At the HISS level, AgCuSc2S4 [I-42m] shows a calculated minimum direct energy gap of 2.944 eV and a directional harmonic mean hole mass ⟨1/mh*⟩⁻¹ of 1.315 m0.
According to HSE06, LaAgGa2Al [I-4m2] has a near-Fermi-level density of states (DOS, window half-width ≈ 0.2 eV) of 0.202 states/eV per atom.
At the r2SCAN+rVV10 level, kesterite Cu2ZnSnSe4 [I-4] (-0.5% biaxial strain in the (100) plane) shows a strain-induced change in total energy of 0.263 meV per atom and a mean biaxial stress (tension positive) of -0.370 GPa.
At the HSE06 level, ordered ZnS0.8Te0.2 [I-4m2] shows a calculated E_gap of 2.03 eV.
At the LDA level, TlPd5As [P4/mmm] (fixed CdPd5As cell) shows a near-Fermi-level density of states (DOS, window half-width ≈ 0.2 eV) of 0.152 states/eV per atom.
At the CHGNet 0.3.0 (machine-learned potential) level, ZrP2 [P6/mmm] (fixed ZrGa2 cell) (remark: doubtful: it relaxed to a cell whose proportions differ from the given one's by over 8%; without LO-TO splitting) shows a maximum zone-center phonon frequency (no LO-TO splitting) of 163 cm-1.
At the r²SCAN level, ZnSiPSb [Cc] (+1.5% equibiaxial strain in (001)) shows a strain-induced change in total energy of 3.512 meV per atom and a mean biaxial stress (tension positive) of 1.611 GPa.
At the r²SCAN level, RbLiNa2SeS [Imm2] shows an electron band mass of 0.32 m0.
At the HSE06 level, Al2B6N5P3 [P3m1] shows a formation energy per atom of -0.53 eV/atom.
According to HSE06, KLiCu2Br4 [I222] (remark: without LO-TO splitting) has a maximum zone-center phonon frequency (no LO-TO splitting) of 300 cm-1.
According to PBEsol, LuPtGe3 [I4mm] (fixed LaPtGe3 cell) has a near-Fermi-level density of states (DOS, window half-width ≈ 0.2 eV) of 0.313 states/eV per atom, a ħω_p (directional average) of 4.773 eV, a Drude plasma frequency for light polarized in the basal plane of 5.447 eV, a ħω_p,c of 3.000 eV, a direction-averaged ρλ of 17.55 10⁻¹⁶ Ω m² and a product of resistivity and electron mean free path in the ab plane of 13.90 10⁻¹⁶ Ω m².
At the LDA level, Mg2Sc2Co [I4/mmm] shows a magnetic moment per atom of 0.13 μB per atom.
According to PET-OMat-S (machine-learned potential), D019 Ti3Ga [P63/mmc] has a lowest zone-center optical phonon frequency (negative if imaginary) of 82.53 cm-1.
According to r²SCAN, Rb2Ga2SeTe3 [C2] has a volumetric mass density of 4.431 g/cm^3, a ⟨dNN⟩ of 2.760 Å, a cell parameter a of 11.83 Å, a cell length b of 7.979 Å, a cell length c of 7.827 Å and a cell angle beta (conventional cell) of 128.4 °.
At the PBEsol level, In3Ga2AlAs6 [Pmm2] (remark: without LO-TO splitting) shows a maximum zone-center phonon frequency (no LO-TO splitting) of 355 cm-1.
According to HISS, Ti2Bi [I4/mmm] (+2% equibiaxial strain in (100)) (remark: doubtful: the cells may be in different spin or electronic states, so their differences needn't come from the stated change) has a near-Fermi-level density of states (DOS, window half-width ≈ 0.2 eV) of 0.512 states/eV per atom and a strain-induced change in total energy of 4.864 meV per atom.